Q: What does HSE12s give for Hf2SnS4Se2 (#156) (at 0.5 GPa)?
A: The calculated direct gap Eg,dir is 2.102 eV.

Task: estimate the LDA (VWN) result for Hf4BP3 (#221) (at 3 GPa).
Answer: calculated band gap Eg 0.00 eV

Task: estimate the optPBE-vdW result for Mg2Al3GaO8 (#166) (remark: doubtful: it includes the strain energy of another functional's geometry).
Answer: ΔHf -3.01 eV per atom

Task: estimate the PET-MAD-S 1.6 (machine-learned potential) result for Rb3K2CuAsP (#166) (R-3m order with 100% unlike pairs).
Answer: Hill-averaged shear modulus GH 9.59 GPa, Young's modulus (Voigt–Reuss–Hill average) 24.82 GPa, largest normal-mode wavenumber at the simulation cell's Brillouin-zone center 331.1 cm^-1, total energy with respect to the R3m-ordered phase -0.088 meV atom⁻¹, VRH Poisson's ratio 0.294 and longitudinal wave speed cL in a polycrystal 3.150 km/s

Q: What does DFT-PBEsol give for V2GaC (P63/mmc) (-1% biaxial strain in the (0001) plane)?
A: The electronic DOS in a window of about ±0.2 eV centered on the Fermi energy is 0.559 states/eV per atom, the elastic strain energy is 2.498 meV atom⁻¹ and the mean biaxial stress (tension positive) is -3.514 GPa.

Task: estimate the PET-OMat-S (machine-learned potential) result for Pb2Cd3S3Se2 (R3m) (remark: without LO-TO splitting).
Answer: ω_max(Γ) 267 cm^-1

Q: What does DFT-r2SCAN give for Sn2Zn2SeTe3 (P3m1)?
A: The hole effective mass mh* harmonically averaged over directions is 0.343 m0.

Q: What does rev-vdW-DF2 give for beta-InSe (P63/mmc)?
A: The V/N is 30.1 Å3/atom.

Q: What does DFT-r2SCAN give for FeCo2Pd5 (Cmmm)?
A: The electronic DOS in a window of about ±0.2 eV centered on the Fermi energy is 0.646 states/eV per atom, the spin polarisation near the Fermi level is -56.76 % and the largest local magnetic moment (spin contribution) is 3.441 μ_B.

Task: estimate the SG4 result for Rb2CaSn2Se4 (#12).
Answer: electron effective mass m* 0.31 m0

Q: What does MACE-MPA-0 (machine-learned potential) give for BaCa2Sn (#63) (remark: doubtful: it relaxed to a cell whose proportions differ from the given one's by over 8%; without LO-TO splitting)?
A: The ω_max(Γ) is 152 cm^-1.

Q: What does DFT-PBEsol give for AgCuSe (#194)?
A: The ΔHf is 0.02 eV per atom.

Task: estimate the RS-DDH result for MgCd5S6 (#21).
Answer: calculated band gap Eg 2.68 eV

Task: estimate the HSE06+BSE result for CaTiPb2O6 (#216) (on the lattice of CaZrPb2O6).
Answer: median energy of optical transitions 5.397 eV

Task: estimate the GW (G0W0 from HSE06) result for Sc2GaAlN4 (#82).
Answer: calculated direct gap Eg,dir 4.419 eV

Q: What does rMS-RPBEl give for Mg2SiO4 (#164) (-2.4% biaxial strain in the (0001) plane)?
A: The hole effective mass mh* harmonically averaged over directions is 3.529 m0, the elastic strain energy is 9.705 meV atom⁻¹ and the mean biaxial stress (tension positive) is -5.884 GPa.

Task: estimate the DFT-PBEsol result for WNi3 (#123).
Answer: V/N 11.7 Å3/atom

Q: What does Stillinger-Weber (force field) give for Cd3Hg2ZnTe6 (#8)?
A: The wavenumber of the lowest-lying optical phonon at the Brillouin zone centre (negative if imaginary) is 41.52 cm^-1.

Task: estimate the DFT-r2SCAN result for In2Ga5N5Sb2 (#160).
Answer: electronic DOS in a window of about ±0.4 eV centered on the Fermi energy 0.164 states/eV per atom

Task: estimate the r²SCAN+D3(BJ) result for Ge2SSe3 (#2).
Answer: V/N 22.5 Å3/atom

Task: estimate the DFT (LDA) result for ZnAl2C (#166) (remark: doubtful: it includes the strain energy of another functional's geometry).
Answer: ΔHf 0.12 eV per atom

Task: estimate the DFT-PBEsol result for RbAuSe (#63) (remark: without LO-TO splitting).
Answer: ω_max(Γ) 236 cm^-1

Q: What does PBEsol+DMFT give for CrAu2 (Pnma) (at 3 GPa)?
A: The maximum long-time d-shell magnetic moment in the paramagnetic phase is 4.331 μ_B and the largest unscreened (instantaneous) d-shell local moment is 4.416 μ_B.

Task: estimate the Stillinger-Weber (force field) result for Hg4SSe2Te (#160) (+0.75% biaxial strain in the (10-10) plane).
Answer: V/N 28.8 Å3/atom